DFT results

DFT-LDA run on Li6VSbO8 (space group P2, No. 3) finished: calculated VBM–CBM gap = 2.32 eV
HSE run on Au2Cu13 (space group P-1, No. 2) finished: electronic density of states near the Fermi level (within about 0.4 eV) = 0.232 states/eV per atom